| Compound | Space group | Functional | Result |
|---|---|---|---|
| C$_{12}$H$_{19}$N$_{3}$O$_{2}$ | P$\bar{1}$, triclinic | hybrid DFT (HSE06) | calculated E$_{gap}$ 5.29 eV |
| Sr2Ir4ZnSn3 | P-4m2 | DFT (r2SCAN) | width of the hyperbolic frequency range 0.00 eV; mean interband ε″ (800–2500 nm) 36 |
| K2PbPaS4 | P2/m | r2SCAN+rVV10 | electron DOS mass m$_{de}$ 5.9 m_0; effective density of states in the conduction band at 300 K 3.6e+20 cm^-3; gap to the next-higher conduction band in the same spin channel 0.10 eV; valence-band density-of-states effective mass 18 m_0; valence-band effective DOS at 300 K 2e+21 cm^-3; splitting between the top valence band and the next same-spin band 0.07 eV |
| C$_{6}$H$_{6}$BIO$_{2}$ | P$\bar{1}$, triclinic | r2SCAN+rVV10 shifted to the HSE06 gap | n (λ = 589 nm, E at 42° to a) 1.60; refractive index at 40° from [001] at a wavelength of 589 nm 1.91; 589 nm refractive index along an indicatrix axis inclined at 47° to b 2.07 |
| C12H12BBrCdN8 | P4/n | r2SCAN+rVV10 | number of electrons in occupied 2p states per N atom 3.6; occupied N 2p band center relative to the valence band maximum -4.75 eV; number of electrons in occupied 1s states per H atom 0.7; occupied H 1s band center relative to the valence band maximum -6.50 eV; number of electrons in occupied 4p states per Br atom 5.8; occupied Br 4p band center relative to the valence band maximum -0.31 eV |
| BaGeSe$_{3}$ | C2/m, monoclinic | hybrid DFT (HSE06) | calculated E$_{gap}$ 2.15 eV |
| LaNi$_{2}$GaAs | P4/nmm, tetragonal | DFT (r2SCAN) | V$_{zz}$(La) 3.94 ×10²¹ V/m²; quadrupole asymmetry parameter for lanthanum 0.00; La quadrupolar coupling magnitude 19.6 MHz; highest-frequency La NQR line 4.21 MHz; V$_{zz}$(Ga) -2.64 ×10²¹ V/m²; quadrupole asymmetry parameter for gallium 0.00 |
| ThIrGa | P$\bar{6}$2m, hexagonal | DFT (r2SCAN) | N(E$_{F}$) with SOC 0.56 per eV per atom |